First-principles data

According to transition-state theory on HSE06-D3(BJ)//r²SCAN+rVV10, the reaction Ru(EtCp)2 → C14H17Ru* + H* (by C-H scission, and then H2O leaves to the gas; Ru(EtCp)2 = bis(ethylcyclopentadienyl)ruthenium) at a full inhibitor layer of acetic acid (bound by AcOH + OH* → C2H3O2* + H2O; 5.7 per nm²), less one molecule per cell, on native cobalt oxide, modelled as wurtzite CoO(0001) with 5.7 bridging OH/nm² (1.40 nm² slab cell, gas phase at 10 Pa) (remark: not checked against measurements; with estimated vibrations) has a Arrhenius activation energy of the reaction from the adsorbed state (250 °C) of 1.68 eV, a log10 of the rate constant of the reaction from the adsorbed state in s⁻¹ (250 °C) of -3.5, a log10 of the reverse rate constant in s⁻¹ (250 °C) of 11.7, a Arrhenius activation energy of desorption of the gaseous product (250 °C) of 1.14 eV, a log10 of the rate constant of desorption of the gaseous product in s⁻¹ (250 °C) of 6.1 and a log10 of the reaction probability per collision (250 °C) of -20.7.

At the transition-state theory on ωB97M-V//r²SCAN+rVV10 level, the reaction aniline → aniline* (which only swaps a proton with the surface) on amorphous HfO2 with 6.7 OH per nm² (1.19 nm² cell, gas at 10 Pa) (remark: r2SCAN+rVV10 missed its lab check on sticking probabilities; one patch of a glass that a learned potential made; the saddle may be that of another motion; the step only swaps a proton, and leaves the molecule whole; with estimated vibrations) shows a Arrhenius activation energy of the reaction from the adsorbed state (250 °C) of 1.17 eV, a log10 of the rate constant of the reaction from the adsorbed state in s⁻¹ (250 °C) of 1.8 and a log10 of the forward rate per site in s⁻¹, ignoring the reverse reaction (250 °C) of 1.0.

According to PBEsol on rescaled r²SCAN geometries, a free-standing 1.05 nm thick (110) film of RhAl in Pm-3m (5 atomic layers, with 8 N atoms/nm² adsorbed in an ordered layer on the top face) (remark: functionals differ widely on its moments) has a density of states at the Fermi level (per atom of the conductor) of 0.381 states/(eV atom).

At the ωB97M-V//ωB97X-D3(BJ) level, gaseous C3F3 (name: trifluoropropargyl radical) shows a C 2p share of the orbital emptied by vertical ionization of 65 %, a F 2p share of the orbital emptied by vertical ionization of 20 %, a C 2s share of the orbital emptied by vertical ionization of 10 %, a share of the orbital emptied by vertical ionization that lies outside the free atoms' occupied shells of 5 % and a root-mean-square radius of the orbital emptied by vertical ionization of 1.8 Å.

At the r2SCAN meta-GGA level, carbon at the nitrogen position in AlN (μ_tot(q = +1) = 2 μB, μ_tot(q = 0) = 1 μB) (remark: such energies were too low in their lab check) shows a vertical emission energy if radiative (electron capture at charge +1) of 3.97 eV and a vertical photoionization energy (hole release from charge +1) of 0.94 eV.

According to ωB97X-D3(BJ), gaseous GeCl2(NMe3)⁻ (doublet, in loosely held pieces, anion of: dichloro(trimethylamine)germanium) has a shortest Ge-Cl distance of 2.310 Å and a Ge-N distance of 4.919 Å.

At the DD-PBE0 + transition-state theory with r²SCAN prefactors level, an O vacancy in amorphous In-Ga-Zn oxide (In:Ga:Zn = 1:1:4) (mean over samples) (remark: a learned potential made the glass; not checked against measurements) shows a log10 of the defect's diffusivity in cm²/s (at 100 °C, Fermi level at the conduction band minimum, with trapping at charge 0) of -28.1, a log10 of the defect's diffusivity in cm²/s (at 200 °C, Fermi level at the conduction band minimum, with trapping at charge 0) of -22.2, a log10 of the defect's diffusivity in cm²/s (at 300 °C, Fermi level at the conduction band minimum, with trapping at charge 0) of -18.4 and a log10 of the defect's diffusivity in cm²/s (at 400 °C, Fermi level at the conduction band minimum, with trapping at charge 0) of -15.7.

According to r²SCAN+rVV10, polar o-HfO₂ with 9.38% of the cations replaced by Be and 4.69% of the O sites left vacant as compensation (σ = 0, Hf₂₉Be₃O₆₁ SQS (one configuration), monodomain, direction 1 = longest axis, direction 3 = +P defined from the fluorite structure) (remark: not checked against measurements; the polar phase is strongly distorted; a more distorted form of the stress-free polar phase is lower) has a piezoelectric constant e33 of -0.71 C/m², a piezoelectric constant e31 of -0.65 C/m², a piezoelectric constant e32 of -0.88 C/m², a piezoelectric constant e15 of 0.03 C/m² and a piezoelectric constant e24 of 0.59 C/m².

At the r²SCAN with half a core hole level, an O atom (neighbours Ga at 1.80 Å (which has 4 O), Ga at 1.88 Å (5 O), Zn at 1.92 Å (5 O)) in amorphous InGaZnO4 (defect-free, quenched sample 1, 1 eV broadening, energy scale calibrated to ZnO's measured peak) (remark: not checked against measurements; a learned potential made the glass) shows a peak cross-section of the O K-edge absorption (1st of 3 peaks) of 0.79 Mb, a peak cross-section of the O K-edge absorption (2nd of 3 peaks) of 1.10 Mb and a peak cross-section of the O K-edge absorption (3rd of 3 peaks) of 1.03 Mb.

According to HSE06 (relaxed in HSE06), one F atom replacing one O atom in amorphous In-Zn oxide (In:Zn atomic ratio 1:3) (fourfold oxygen site, bonds before substitution 1.95, 1.98 and 2.01 Å to Zn and 2.22 Å to In, εF at the CBM, ½F₂ and ½O₂ as references) (remark: a learned potential made the glass; not checked against measurements; one site in one model) has a formation energy (charge +1) of -0.41 eV.

At the HISS level, an N-Al2Ga dangling bond near the polar Al₀.₂₅Ga₀.₇₅N/Si₃N₄ interfaces (0.8 Å into the Al0.25Ga0.75N from interface 2, the N face, (000-1), of Al0.25Ga0.75N against Si3N4, total charge 0, reaction: N• + H2 → N-H + H) (remark: one path at one site in one model; the released atom ends up bonded, not free; the start is hardly a minimum; not checked against measurements) shows a forward barrier of 0.08 eV.

According to scalar-relativistic Hartree-Fock, a pair of neutral Br and Rb atoms in vacuum (lowest state found, E(AB) − E(A) − E(B)) (remark: not checked against measurements) has an interaction energy (0.3 Å apart) of 8294.5 eV, an interaction energy (0.35 Å apart) of 5624.8 eV, an interaction energy (0.4 Å apart) of 3897.9 eV, an interaction energy (0.45 Å apart) of 2794.9 eV, an interaction energy (0.5 Å apart) of 2079.8 eV and an interaction energy (0.6 Å apart) of 1144.3 eV.

At the CCSD(T)//ωB97X-D3(BJ) level, gaseous In(OMe) (name: methoxoindium) (remark: not checked against measurements) shows a vertical ionization energy of 8.90 eV and an adiabatic ionization energy of 8.39 eV.

According to CCSD(T)//ωB97X-D3(BJ), the gas-phase dissociation SnCl2(NH2) → SnCl(NH2) + Cl (remark: not checked against measurements) has a bond dissociation energy at 0 K of 1.85 eV.

At the optB88-vdW//rev-vdW-DF2 level, adsorbed CoHCl on Co(0001) (remark: the same calculation in rev-vdW-DF2 missed its lab check) shows a formation energy (against Co(s) and HCl(g)) of -0.91 eV.

At the RPBE//r²SCAN+rVV10 level, the reaction Mo(NMe2)4 → Mo(NMe2)3* + NMe2* (Mo(NMe2)4 = tetrakis(dimethylamido)molybdenum) on bare TiN(100) (1.16 nm² cell) (remark: r2SCAN+rVV10 missed its lab check on barriers; a higher saddle may lie on the way; a structure isn't fully relaxed; crowded by its periodic images; the path was followed in a higher electronic state) shows an activation barrier (from the adsorbed state) of 0.87 eV and a transition-state energy (relative to the separated reactants) of 1.60 eV.